Crystal; Space group; System; Functional; Remark; Result
Si; -; complex formed by a substitutional sulfur atom and a substitutional tellurium atom, charge +2, atom: Si with 1 S at 2.28 Å and 3 Si at 2.33 to 2.37 Å, 2.3 Å from the defect; r²SCAN ΔSCF; "such values missed their lab check; one k-point can split like atoms by about 0.3 eV; the frozen core may make Si's shifts 10 to 20% too large"; "Si 2p core-level shift relative to the perfect crystal 1.41 eV; initial-state contribution to the Si 2p core-level shift relative to the perfect crystal 1.40 eV; final-state term of the Si 2p CLS (referenced to the defect-free bulk) 0.01 eV"
SiO2/4H-SiC(11-20); -; "Si atom (bonded to 2 O at 1.61 to 1.63 Å and 2 C at 1.89 to 1.92 Å; bonded to the added C; 0.8 Å into the amorphous SiO2 from the interface) at interstitial C (charge 0; 0.8 Å into the amorphous SiO2 from the interface) in a stack"; r²SCAN ΔSCF on HSE06 geometries; "atoms' shifts narrowly missed their lab check; one small model of the interface; atoms move off their sites; the frozen core made Si's shifts 12% too large in test molecules; includes this model's interface dipole"; Si 2p core-level shift relative to the mean binding energy inside defect-free 4H-SiC 1.02 eV
SiO2-covered Si(001); -; "Si atom (bonded to 2 O at 1.62 to 1.63 Å and 2 Si at 2.40 to 2.43 Å; 1.4 Å from the defect's centre; 0.1 Å into the amorphous SiO2 from the interface) at an O vacancy (charge 0; 1.4 Å into the amorphous SiO2 from the interface) in a stack"; HSE06 ΔSCF; "atoms' shifts narrowly missed their lab check; one small model of the interface; the frozen core made Si's shifts 12% too large in test molecules; includes this model's interface dipole"; binding-energy shift of the Si 2p photoemission line from its mean position in the defect-free Si interior 1.86 eV
Si4O5N2 on Si(001); -; "Si atom (bonded to 3 O at 1.60 to 1.63 Å and 1 Si at 2.33 Å; 0.7 Å into the Si from the interface) in a stack"; HSE06 ΔSCF; "atoms' shifts narrowly missed their lab check; one small model of the interface; the frozen core made Si's shifts 12% too large in test molecules"; Si 2p core-electron binding energy shift (ΔCEBE), with the average inside the silicon set to zero 1.96 eV
m-HfO2(001) on a-SiO2; -; "Si atom (bonded to 3 O at 1.63 to 1.64 Å and 1 Si at 2.30 Å; 1.4 Å from the defect's centre; 3.8 Å into the amorphous SiO2 from the interface) at an O vacancy (charge 0; 3.5 Å into the amorphous SiO2 from the interface) in a stack"; PBEsol ΔSCF on HSE06 geometries; "atoms' shifts narrowly missed their lab check; one small model of the interface; the frozen core made Si's shifts 12% too large in test molecules"; "XPS binding-energy shift of Si 2p from the same atom's defect-free value -0.60 eV; initial-state component of the Si 2p CLS vs. the same atom in the defect-free cell -0.15 eV; final-state (screening) contribution to the Si 2p binding energy shift relative to the same atom in the defect-free structure -0.45 eV"
(001) silicon with HfO2 over an interlayer of SiO2; -; "Si atom (bonded to 1 P at 2.27 Å and 3 Si at 2.32 to 2.35 Å; bonded to the added P; 2.0 Å into the Si from the Si/SiO2 interface at the channel's upper face) at a Si dangling bond (backed by two Si and one O) with P in place of the Si (charge 0; 0.5 Å into the Si from the Si/SiO2 interface at the channel's upper face) in a stack"; PBEsol ΔSCF on HSE06 geometries; "atoms' shifts narrowly missed their lab check; one small model of the interface; the frozen core made Si's shifts 12% too large in test molecules"; "binding-energy shift of the Si 2p photoemission line from its mean position in the defect-free Si interior -0.11 eV; initial-state Si 2p CLS vs. the mean line of the defect-free Si interior -0.23 eV; contribution of final-state effects to ΔE_B(Si 2p), measured from the mean E_B inside the Si without the defect 0.12 eV"
4H-SiC; P63mc; O on C's site next to O on C's site, 4H polytype, charge +2, on the C site with 4 Si at 1.88 to 1.90 Å, atom: Si with 1 O at 1.80 Å, 2 C at 1.86 Å and 1 Si at 2.37 Å, 1.8 Å from the defect; HSE06 ΔSCF on r²SCAN geometries; "such values missed their lab check; the frozen core may make Si's shifts 10 to 20% too large"; "ΔE_B(Si 2p) relative to the same site in the perfect lattice 1.32 eV; Si 2p core-level binding energy shift relative to the average over Si sites in the perfect crystal 1.30 eV"
HfO2/SiO2 on Si0.75Ge0.25(001) pseudomorphically strained to Si; -; "Si atom (bonded to 4 Si at 2.38 to 2.39 Å; 1.6 Å into the Si0.75Ge0.25 from the Si0.75Ge0.25/SiO2 interface at the channel's lower face) in a stack"; PBEsol ΔSCF on HSE06 geometries; "atoms' shifts narrowly missed their lab check; one small model of the interface; the alloy is an ordered stand-in; the frozen core made Si's shifts 12% too large in test molecules"; "Si 2p XPS peak shift toward higher binding energy from the average position inside the Si0.75Ge0.25 -0.10 eV; initial-state contribution to the Si 2p core-level shift relative to the mean line inside the Si0.75Ge0.25 -0.20 eV; ΔBE(Si 2p) from final-state screening (vs. Si0.75Ge0.25 interior average) 0.10 eV"
monoclinic HfO2; P2_1/c, No. 14; complex formed by a silicon-on-hafnium substitution and a vacancy on the oxygen sublattice, charge -2, on the O site with 3 Hf at 2.04 to 2.14 Å, atom: Si with 2 O at 1.76 to 1.79 Å and 1 Hf at 2.81 Å, part of the defect; HSE06 ΔSCF on r²SCAN geometries; "such values missed their lab check; the frozen core may make Si's shifts 10 to 20% too large"; Si 2p core-level binding energy shift relative to substitutional Si on the Hf site in charge state 0 -4.33 eV
alpha-quartz SiO2; P3_221, No. 154; complex formed by a tin-on-silicon substitution and interstitial oxygen, charge -2, atom: Si with 5 O at 1.68 to 1.81 Å, 1.8 Å from the defect; HSE06 ΔSCF on r²SCAN geometries; "such values missed their lab check; the frozen core may make Si's shifts 10 to 20% too large"; Si 2p core-level shift relative to the perfect crystal -2.84 eV
Ru(0001)/a-SiO2/Ru(0001) MIM structure with 1.1 added oxygen atoms per nm²; -; "Si atom (bonded to 4 O at 1.60 to 1.63 Å; 5.5 Å into the amorphous SiO2 from the electrode's outer plane) in a stack"; r²SCAN ΔSCF; "atoms' shifts narrowly missed their lab check; one small model of the interface; the shift's zero is unsure by a few tenths of an eV; the frozen core made Si's shifts 12% too large in test molecules"; core-level shift (CLS) of Si 2p from its mean binding energy in amorphous SiO2 between 3 and 5.5 Å from the metal -0.19 eV
SiO2 on (110)-oriented Si0.75Ge0.25 strained to match the silicon lattice; -; "Si atom (bonded to 4 O at 1.61 to 1.63 Å; 3.2 Å from the defect's centre; 2.4 Å into the amorphous SiO2 from the interface) at interstitial H (charge -1; at the interface) in a stack"; HSE06 ΔSCF; "atoms' shifts narrowly missed their lab check; one small model of the interface; the frozen core made Si's shifts 12% too large in test molecules"; XPS binding-energy shift of Si 2p from the same atom's defect-free value -0.50 eV
beta-Si3N4; P6_3/m, No. 176; complex formed by a carbon-on-silicon substitution and a vacancy on the nitrogen sublattice, charge -1, on the N site with 3 Si at 1.73 to 1.74 Å, atom: Si with 3 N at 1.78 to 1.79 Å and 1 Si at 2.48 Å, 1.5 Å from the defect; PBEsol ΔSCF on r²SCAN geometries; "such values missed their lab check; the frozen core may make Si's shifts 10 to 20% too large"; Si 2p core-level shift relative to the perfect crystal -1.05 eV